First-principles data

crystal & space group & theory & density ρ [g cm⁻³] & formation energy with respect to competing phases [meV/atom] & cohesive energy [eV per atom] & D(E$_F$) [per eV per atom] \\
\hline
Eu$_3$W$_2$N$_7$ & I4/mmm & PBE & 9.52 & 17 & 5.72 & 0.90 \\